Simulation summary

According to TASK on r2SCAN geometries, Si (Fd-3m) doped with 0.781 at.% substitutional Ga (3.9×10²⁰ cm⁻³) (periodic charge-neutral doping, pristine r2SCAN lattice constants, SOC not included) (remark: the same calculation in HSE06 missed its lab check) has a calculated doping-induced band gap change between the host-like band edges of -0.058 eV.
At the TASK on r2SCAN geometries level, GaAs (F-43m) at 6.25% Bi occupancy of the As site (1.4×10²¹ Bi atoms per cm³) (periodic charge-neutral doping, pristine r2SCAN lattice constants, SOC not included) (remark: the same calculation in HSE06 missed its lab check) shows a calculated doping-induced band gap change between the host-like band edges of -0.127 eV.
According to LAK on r2SCAN geometries, heavily fluorine-doped SnO2 (P42/mnm) with 1.04% oxygen-site substitution (5.7×10²⁰ cm⁻³) (periodic charge-neutral doping, pristine r2SCAN lattice constants, SOC not included) (remark: the same calculation in HSE06 missed its lab check) has a calculated doping-induced band gap change between the host-like band edges of -0.041 eV.
According to r²SCAN, P63mc ZnO containing 1.2×10²¹ cm⁻³ of Hf_Zn substitutional defects (2.78% of Zn sites) (periodic charge-neutral doping, pristine r2SCAN lattice constants, SOC not included) (remark: the same calculation in HSE06 missed its lab check) has a calculated doping-induced band gap change between the host-like band edges of -0.061 eV.
According to TASK on r2SCAN geometries, InGaZnO4 (R3m) with Sb on 11.1% of the Zn sites (1.4×10²¹ cm⁻³) (crystal with Ga and Zn in separate layers, periodic array of neutral dopants, at the undoped r2SCAN lattice, no spin-orbit coupling) (remark: the same calculation in HSE06 missed its lab check) has a calculated doping-induced band gap change between the host-like band edges of 0.514 eV.
At the r²SCAN level, InGaZnO4 (R3m) with Zr on 25% of the Ga sites (3.1×10²¹ cm⁻³) (crystal with Ga and Zn in separate layers, periodic array of neutral dopants, at the undoped r2SCAN lattice, no spin-orbit coupling) (remark: the same calculation in HSE06 missed its lab check) shows a calculated doping-induced band gap change between the host-like band edges of 0.211 eV.
At the TASK on r2SCAN geometries level, Si3Ge (P-4m2) with Ga on 6.25% of the Ge sites (7.5×10²⁰ cm⁻³) (ordered alloy, periodic array of neutral dopants, at the undoped r2SCAN lattice, no spin-orbit coupling) (remark: the same calculation in HSE06 missed its lab check) shows a calculated doping-induced band gap change between the host-like band edges of -0.043 eV.
At the HSE06 on r2SCAN geometries level, monoclinic β-Ga2O3 (C2/m) with 5.56% of the O atoms replaced by H (3.2×10²¹ cm⁻³) (periodic supercell, dopant charge state q = 0, site next to 3 Ga (1 on tetrahedral sites), undoped r2SCAN cell parameters, site point group m, SOC not included) (remark: not checked against measurements; another form is close in energy, and other methods may prefer it; its carriers are neither clearly free nor bound) shows a calculated doping-induced band gap change between the host-like band edges of 0.366 eV.